DFT results

According to PBEsol, BiMoN3 (#40) (uniaxial strain ε = +1% along [100]) has a volume of 15 Å3/atom. According to BEEF-vdW, V5Rh6Ni (#71) has a theoretical bandgap energy of 0.0 eV.